Computed values

Crystal & System & Functional & Remark & Offset of the highest occupied level from that of the polar Pca2_1 phase, aligned at the anions [eV] & Conduction band edge relative to that of the polar Pca21 phase, with levels aligned at the anions [eV] \\
\hline
tetragonal (P42/nmc) HfO2 with Mg on 3.12% of the cation sites, compensating vacancies on 1.56% of the O sites and uncompensated vacancies on 1.56% of the O sites & stress-free, one quasi-random Hf31MgO62 cell & HSE06 on r2SCAN+rVV10 geometries & not checked against measurements; the tetragonal cell is distorted, and is tetragonal only on average & 0.54 & 0.30 \\
antipolar o-Hf0.5Zr0.5O2 (Pbca) doped with 3.12 cat.% La and with F on 1.56% of the anion sites & cell and ions relaxed to zero stress, single Zr16Hf15LaO63F SQS cell & HSE06 on r2SCAN+rVV10 geometries & not checked against measurements & -0.03 & -0.18 \\
monoclinic HfO2 of space group P21/c doped with La at a 3.12% cation-site fraction and H at a 1.56% anion-site fraction & cell and ions relaxed to zero stress, single Hf31LaO63H SQS cell & HSE06 on r2SCAN+rVV10 geometries & not checked against measurements & 0.05 & -0.10 \\
non-polar orthorhombic (Pbcn) HfO2 with S on 1.56% of the anion sites & unstrained Hf32O63S supercell & HSE06 on r2SCAN+rVV10 geometries & not checked against measurements & -0.36 & 0.01 \\
antipolar orthorhombic (Pbca) Hf0.75Zr0.25O2 doped with 6.25 cat.% Al, charge-compensated by oxygen vacancies on 1.56% of the O sites & cell and ions relaxed to zero stress, single Hf23Zr7Al2O63 SQS cell & HSE06 on r2SCAN+rVV10 geometries & not checked against measurements & 0.02 & 0.13 \\
strontium-doped Hf0.75Zr0.25O2, monoclinic P21/c polymorph, 6.25% cation-site substitution, 3.12% of O sites vacant as compensation & cell and ions relaxed to zero stress, single Hf23Zr7Sr2O62 SQS cell & HSE06 on r2SCAN+rVV10 geometries & not checked against measurements & 0.02 & 0.20 \\
antipolar orthorhombic (Pbca) Hf0.5Zr0.5O2 with La on 6.25% of the cation sites, Ce on 3.12% of the cation sites and compensating vacancies on 1.56% of the O sites & stress-free, one quasi-random Zr15Hf14La2CeO63 cell & HSE06 on r2SCAN+rVV10 geometries & not checked against measurements & -0.08 & -0.02 \\
Sc-doped orthorhombic Pbcn Hf0.75Zr0.25O2 with 6.25% of cation sites doped and charge-compensating O vacancies on 1.56% of O sites & cell and ions relaxed to zero stress, single Hf23Zr7Sc2O63 SQS cell & HSE06 on r2SCAN+rVV10 geometries & not checked against measurements & -0.38 & -0.12 \\